| formula | case | functional | remark | result |
|---|---|---|---|---|
| amorphous InZnO_x (In/Zn = 1/3) | Zn atom (bonded to 4 O; 3.81 Å from the defect) at interstitial H (charge +1; as a hydroxyl; nearest metals Zn at 2.5 Å, Zn at 2.5 Å, Zn at 2.6 Å, Zn at 2.6 Å and Zn at 2.6 Å) | r2SCAN | not checked against measurements; a learned potential made the glass; includes a lasting rearrangement of the glass; without the cell's charged background, about 0.2 eV higher per unit of positive charge; with the core hole its sign may differ | initial-state chemical shift of the Zn 1s binding energy from its mean in the defect-free film -0.35 eV; ΔEB(Zn 1s, initial state) with respect to the same site in the defect-free cell 0.03 eV |
| bare Co(0001) surface versus a methylated amorphous SiO2 surface used to model SiOCH, with 2.8 Si-CH3 and 1.4 OH per nm² | initial uptake of bis(ethylcyclopentadienyl)ruthenium after the inhibitor aniline (100 Pa; a full layer wherever it stays), under 10 Pa of precursor | transition-state theory on optB88-vdW//r²SCAN+rVV10 (no better than guessing on published processes) | r2SCAN+rVV10 missed its lab check on sticking probabilities; first steps on ideal surfaces, not a film's selectivity; one patch of a glass that a learned potential made; the limits are for a further step that takes 1 s or no time; the slab may have a lower form; this approach missed its lab check on selectivity; uptake on Co(0001) may be too high; uptake on SiOCH is rough | lower limit of log10 of the uptake-rate ratio Co(0001)/SiOCH at 150 °C 9.9; upper limit of log10(R_Co(0001)/R_SiOCH) for uptake at 150 °C 13.6 |
| a 2-atom Pt cluster on bare GaN(10-10) | unreacted with the surface | HSE06+D3(BJ)//r²SCAN+rVV10 | the same calculation in r2SCAN+rVV10 missed its lab check | energy of the heaped or upright form less the flat-lying form 1.82 eV |
| first intermediate in the aqueous cleavage of the Si-Si bond of Si(OH)3-SiH3 (a cluster model of silicon) by OH⁻ | 1 further explicit water, etchant at 1 mol/L, associative path; at this point: adduct | ωB97M-V/SMD//B3LYP-D4 | - | Si–Si(leaving group) Wiberg bond index 0.83; IAO charge on the central Si atom 1.55 e; q_IAO(leaving Si) 0.21 e |
| interstitial H near the interface of Hf0.5Zr0.5O2/SiO2 on Si(001) | 1.4 Å into the amorphous Hf0.5Zr0.5O2 from interface 3, the second interface of SiO2 with Hf0.5Zr0.5O2, bonded to 1 O at charge +1, bonded to 1 Hf + 1 Zr at charge -1, Fermi level at the VBM of Si, against H2 molecules | HISS | one site in one model; not converged with the cell's size; not checked against measurements | formation energy (q = -1) 0.68 eV |
| Y adatom on free-standing monolayer 2H-WS2 | - | HSE06 | the same atoms are lower as another defect; such sites, shapes and spins missed their lab check | Y height above the top atomic layer in charge state +1 1.84 Å; Bader (QTAIM) charge of the Y atom, q = +1 1.44 e; total spin magnetisation (q = 0) 3 μB; shortest Y–S bond length, charge state 0 2.64 Å; Y height above the top atomic layer in charge state 0 1.91 Å; Bader (QTAIM) charge of the Y atom, q = 0 1.15 e |
| gas-phase ion-pair formation e⁻ + tBuNHNH2 → NHtBu⁺ (rearranged) + NH2⁻ + e⁻ | parent molecule: tert-butylhydrazine | PBE0-D3(BJ)//ωB97X-D3(BJ) | not checked against measurements | minimum energy thermochemically required for the reaction at 0 K 7.03 eV |
| gaseous Co(CO)4 | name: tetracarbonylcobalt | binary-encounter-Bethe (BEB) theory on Hartree-Fock orbitals with an ωB97M-V threshold | not checked against measurements; Hartree-Fock's electronic state may differ from DFT's | electron-impact TICS at 50 eV 10.1 Å²; electron-impact TICS at 70 eV 11.7 Å²; electron-impact TICS at 100 eV 12.4 Å²; electron-impact TICS at 200 eV 11.2 Å²; electron-impact TICS at 500 eV 7.31 Å²; electron-impact TICS at 1000 eV 4.65 Å² |
| the aqueous conversion of [Sc(SO4)(H2O)5]⁺ (pentagonal bipyramidal, singlet, ligand bound by 2 sulfuryl O) to [Sc(SO4)(H2O)7]⁺ (square antiprismatic, singlet, ligand bound by 1 sulfuryl O) | balanced by liquid water; ligand, in any protonation state: sulfate | r²SCAN-D4/SMD//B3LYP-D4 with no outer waters | not checked against measurements | standard-state Gibbs free energy change (25 °C) 23.9 kJ mol⁻¹ |
| gaseous SiF2(OSiMe3) | name: difluoro(trimethylsiloxo)silicon | binary-encounter-Bethe (BEB) theory on Hartree-Fock orbitals with an ωB97M-V threshold | not checked against measurements | electron-impact TICS at 70 eV 16.1 Å²; electron-impact TICS at 100 eV 16.1 Å²; electron-impact TICS at 200 eV 13.3 Å²; electron-impact TICS at 500 eV 8.08 Å²; electron-impact TICS at 1000 eV 4.97 Å² |
| gas-phase reaction SiH3(NsBu2) + H2O → SiH3(OH) + HNsBu2 | - | ωB97M(2)//PBE0-D3(BJ) | not checked against measurements | reaction enthalpy at 298 K -43.3 kJ mol⁻¹ |
| reaction of Ni(tmeda)Cl2* with Al(CH3)2Cl* to form Ni(tmeda)Cl* and Al(CH3)2Cl2* on Al/Ni-terminated NiAl(110) | tmeda: tetramethylethylenediamine | r²SCAN+rVV10//rev-vdW-DF2 | this method puts whole depositions too far uphill | reaction energy relative to isolated adsorbed species, without coadsorbate interactions -0.49 eV |